{"compound": "hexagonal Si2Zn", "space_group": "P63/mmc", "system": "(10-13) surface plane", "method": "r2SCAN+D4", "WF [eV]": 4.3}
{"compound": "Rb4Zn6Ga4SnBi8Sb4", "space_group": "I-42m", "method": "r2SCAN", "net magnetization [μB/atom]": 0.0}
{"compound": "trigonal ordered SrIn1.5Ga0.5As2", "space_group": "P3m1", "method": "r2SCAN", "compression modulus [GPa]": 52}
{"compound": "tetragonal BO4V", "space_group": "I41/amd", "method": "r2SCAN", "D_calc [g cm⁻³]": 4.39, "energy relative to the most stable decomposition products [meV/atom]": 163, "atomization energy per atom [eV atom⁻¹]": 6.01}
{"compound": "tetragonal BeTe2Zn", "space_group": "I-42d", "method": "HSEsol", "formation energy per atom [eV atom⁻¹]": -0.5}
{"compound": "NaAu", "space_group": "Fm-3m", "system": "(100) surface", "method": "r2SCAN", "remark": "perhaps lowered by a distortion", "surface energy σ [J/m2]": 0.2}
{"compound": "orthorhombic GeHfSe3", "space_group": "Pnma", "method": "r2SCAN+rVV10", "G [GPa]": 16, "modulus of elasticity [GPa]": 40}
{"compound": "CdI2-type hafnium diselenide", "method": "r2SCAN+rVV10, without spin-orbit coupling, averaged at 300 K, over all directions", "avg. mh* [mₑ]": 0.51}